First-principles data

With DFT (r2SCAN), we obtain for an In atom (neighbours O at 2.04, 2.11, 2.13, 2.16 and 2.20 Å; nearest metal In at 3.18 Å) in amorphous InGaZnO4 of low density (4.75 g/cm³) (defect-free, quenched sample 6) (remark: not checked against measurements; a learned potential made the glass) an initial-state contribution to the In 1s binding energy shift from the average over In atoms in the defect-free film of -0.06 eV.